r2SCAN gives the recoil ejection of N from the surface of β-Si₃N₄ (0001) face with 6.0 Cl/nm² plus 6.0 NH/nm² (T = 0 K, cell area A = 1.50 nm², outward recoil ⊥ surface, N bound to 3 substrate Si atoms, height −1.73 Å relative to the topmost atom) a pre-kick mean N-Si bond length to the surface of 1.71 Å, a q(N) of the kicked atom (Bader partitioning, before recoil) of -2.30 e and an avg. Bader charge (bonded Si neighbors, pre-kick) of 3.04 e.